| Formula | Space group | System | Functional | Remark | Result |
|---|---|---|---|---|---|
| Pt<sub>3</sub>Al intermetallic | Pm-3m | - | PBEsol | - | atomic volume 15 A^3/atom |
| Hf4FePt | P4/mcc | (101) surface, 8.3 Å film | BLYP | doubtful: it includes the strain energy of another functional's geometry | γ<sub>surf</sub> 1.3 J m-2 |
| aluminum gallium sulfide (AlGaS<sub>3</sub>) | Cc | - | vdW-DF2 | - | m<sub>e</sub>* 0.33 m₀ |
| TiAuAl intermetallic | P6<sub>3</sub>/mmc | (11-20) slab, film 4.4 angstroms in thickness | PBEsol+DMFT | - | calculated band-gap energy 0.0 eV |
| Ru<sub>4</sub>Co<sub>7</sub>Ni intermetallic | P3m1 | Cu substituting for Ru (site 3 of 4), 6.25% Cu substitution | N12 | - | N(E) within ~0.4 eV of E<sub>F</sub> 1.300 states/eV per atom; spin polarisation of the electronic states near the Fermi level -21.93 %; net spin magnetic moment per cell 38.54 μ_B; max. atomic spin moment m<sub>s</sub> 1.638 μ_B |
| beta-copper(II) orthovanadate | - | S substituting for O (site 1 of 4), sublattice concentration 1/16 | SOGGA11 | not the ground state; doubtful: the moment doesn't fit the electron count, so bands are partly filled on this k-mesh | net spin magnetic moment per cell 5.255 μ_B; max. atomic spin moment m<sub>s</sub> 0.565 μ_B |
| uranium bismuth nitride (U<sub>2</sub>BiN<sub>2</sub>) | I4/mmm | - | PBEsol | - | net magnetic moment μ 0.6 μ_B/atom |
| TiRh<sub>2</sub>Al intermetallic | I4/mmm | (100) slab, film 4.1 angstroms in thickness | mBEEF | - | calculated band-gap energy 0.0 eV |